First-principles data

[DFT-HSE06] Ca2Pd4InSn in P-3m1, (10-10) surface, 11.8 Å film (remark: doubtful: it includes the strain energy of another functional's geometry): surface formation energy = 1.11 J m⁻²
[DFT (LDA)] Ru2PtNiAl4 in P4mm, #99: average DOS within approximately ±0.2 eV of the Fermi level = 0.413 states/eV per atom
[DFT-r2SCAN] BaPd3Ga2 in P6/mmm, neutral Ba vacancy, 36-atom cell, from the pure elements: ΔE_f = 2.14 eV
[DFT-r2SCAN] MoMnGaC in P63mc, Si substituting for C, 1 in 8: unit-cell edge length a = 3.065 angstrom, c-axis length = 12.54 angstrom, average of the 6 shortest interatomic distances from the doping site = 2.290 angstrom, volume change per atom = 3.852 %
[DFT-r2SCAN] BaB2VO6 in R-3, #148, Hg substituting for B (Hg(B)), 1/8 substitution: total spin moment per cell = 3 μB, maximum spin magnetic moment on a single atom = 0.907 μB
[r2SCAN+SOC] Pt2CuIn in I4/mmm, #139: average DOS within approximately ±0.2 eV of the Fermi level = 0.277 states/eV per atom, mean Fermi speed = 9.359 10⁵ m/s
[DFT-PBEsol] MoSi2-type Au2Al, Pt substituting for Al (Pt(Al)), 1/9 substitution: substitution energy E_sub = 1.28 eV
[DFT-r2SCAN] ZrSnO4(001) surface in C2/c, #15, d_slab = 5.7 Å: surface formation energy = 1.65 J m⁻²
[DFT-HSE06] Sc6NiGa2 in P-62m, neutral Sc vacancy (14-fold site), 27-atom cell (remark: doubtful): total spin moment per cell = 5.146 μB
[SevenNet-0 (machine-learned potential)] Y3LaO6 in R-3: atomic volume = 16.2 Å³/atom
[DFT-r2SCAN] W5Mo3 in R32, neutral N interstitial, 32-atom cell: average DOS within approximately ±0.4 eV of the Fermi level = 0.517 states/eV per atom
[DFT-r2SCAN] Mg2AuIn in P4/mmm, #123, neutral Au vacancy (V(Au)), 32 atoms per supercell, pure elements as reference: ΔE_f = 1.04 eV
[DFT-PBEsol] cubic Mg2Si, neutral Si vacancy (V(Si)), cell size N_atoms = 48 (remark: doubtful: the moment doesn't fit the electron count, so bands are partly filled on this k-mesh): total spin moment per cell = 1.7 μB, maximum spin magnetic moment on a single atom = 0.015 μB
[rMS-RPBEl] Ca2AgSi3 in Fmmm, Pt substituting for Ag, 1 in 4 (remark: doubtful: it includes the strain energy of another functional's geometry): substitution energy E_sub = -1.73 eV
[DFT-r2SCAN] MgCoZn11 in P-1, #2: unit-cell edge length a = 5.032 angstrom, b = 6.409 angstrom, c-axis length = 6.755 angstrom
[DFT-HSE06] Ba3InSb2O9 in P-3m1, neutral Sb vacancy, 45-atom cell, from the pure elements (remark: doubtful: it includes the strain energy of another functional's geometry): ΔE_f = 6.17 eV
[DFT-HSE06] Sn2Ge3SiN8 in R3m, #160, neutral Ge vacancy (V(Ge)), cell size N_atoms = 28: computed largest spacing between adjacent energy levels near the Fermi level = 0.241 eV, computed energy gap between occupied and unoccupied states = 0.241 eV, total spin moment per cell = 4 μB, maximum spin magnetic moment on a single atom = 0.551 μB
[DFT-r2SCAN] Ca2Cu4SiGe in P-3m1, (10-10) surface, 7.1 Å film: average DOS within approximately ±0.2 eV of the Fermi level = 0.282 states/eV per atom
[PET-OMAD-S (machine-learned potential)] AlNbCN in P3m1, Hf substituting for Nb (next to 1 C and 4 N), 1 in 12: substitution energy E_sub = -1.04 eV
[DFT-PBEsol] TmPtP in P-6m2, #187, neutral P on the Pt site (P(Pt)), cell size N_atoms = 24: average outward displacement of the defect's nearest neighbors = 0.090 angstrom, largest host-atom relaxation distance = 0.090 angstrom
[DFT-r2SCAN] AgSn5 in Cmmm, #65: atomic volume = 25.6 Å³/atom
[DFT-PBEsol] FePt2Ni5 in Cmmm, #65, neutral Ni vacancy (V(Ni)) (site 3 of 3), 32 atoms per supercell, pure elements as reference: ΔE_f = 1.22 eV
[DFT-PBEsol] Ba2Pt6SnGe in C2/m, #12, neutral Ba vacancy (V(Ba)), cell size N_atoms = 30: average DOS within approximately ±0.4 eV of the Fermi level = 0.340 states/eV per atom
[DFT-HSE06] FePt2Ni8(100) surface in C2/m, #12, d_slab = 18.5 Å (remark: doubtful: the cells may be in different spin or electronic states, so their differences needn't come from the stated change): net spin moment = 1.01 Bohr magnetons per atom